First-principles data

Compound & Symmetry & Case & Theory & Near-Fermi-level density of states (DOS, window half-width ≈ 0.2 eV) [states/eV per atom] & Elastic strain energy [meV per atom] & Average in-plane stress (σxx + σyy)/2 (tensile > 0) [GPa] \\
\hline
NbRuCo & Imma, no. 74 & biaxial ε∥ = +1%, (100) plane & GGA-PBEsol & 1.377 & 3.830 & 4.339 \\